Crystal & Space group & Functional & Remark & Formation energy from the elements [eV per atom] \\
\hline
Hf2VSSe5 & P3m1 & TM & doubtful: it includes the strain energy of another functional's geometry & -1.15 \\
Ag8Ni & I4/mmm, #139 & HSE06 & - & 0.10 \\
Mg2Al2S2Se3 & P-3m1 & HSE06+D3(BJ) & doubtful: it includes the strain energy of another functional's geometry & -1.33 \\
RbPdAu3C6N6 & P312 & vdW-DF2 & doubtful: it includes the strain energy of another functional's geometry & 0.10 \\
TiMoCo & P3m1, #156 & PBEsol & - & 0.15 \\
SrIr2B2 & Fddd & HSE06 & doubtful: it includes the strain energy of another functional's geometry & -0.71 \\
MgIrSn2 & Cmcm, #63 & PET-OMat-S (machine-learned potential) & - & -0.33 \\
V2Pt3 & I4/mmm, #139 & RPA@r2SCAN & - & -0.59 \\
Mo2Co5NiAl4 & I4/mmm, #139 & PET-OMat-S (machine-learned potential) & - & -0.39 \\
In7PN4Sb2 & R3m, #160 & HSE06 & - & 0.19 \\
BS & P6_3/mmc, #194 & SevenNet-l3i5 (machine-learned potential) & doubtful: it includes the strain energy of another functional's geometry & 1.19 \\
In5AlP6 & Pm & r2SCAN & - & -0.42 \\
Ba2Pb4HfO8 & I4/mmm, #139 & SevenNet-l3i5 (machine-learned potential) & - & -1.87 \\
Ge2H6Cl5SeTa & Cmc21 & LDA & doubtful: it includes the strain energy of another functional's geometry & -0.61 \\
CaInBr3 & R3m & HSE06 & - & -1.64 \\
Y4PtGa3 & Imm2, #44 & PET-MAD-S 1.6 (machine-learned potential) & - & -0.92 \\
YPd4Cu2In & R-3m, #166 & HSE06 & doubtful: it includes the strain energy of another functional's geometry & -0.65 \\
Pt2B & P6_3/mmc, #194 & HSE06 & - & -0.27 \\
IrCo2Pt2 & P4/n, #85 & r2SCAN & - & -0.01 \\
BGa3Al3Sb7 & R3m, #160 & r2SCAN & - & -0.07 \\
Sc4IrCu3 & P4/mmm, #123 & PBEsol & - & -0.45 \\
Ru4ZnGa5 & P4/mmm & PET-MAD-S 1.6 (machine-learned potential) & - & -0.29 \\
SrNS4 & P-1, #2 & r2SCAN & doubtful: it includes the strain energy of another functional's geometry & -0.50 \\
InPS2Se2 & P1, #1 & PET-OMat-S (machine-learned potential) & - & -0.33 \\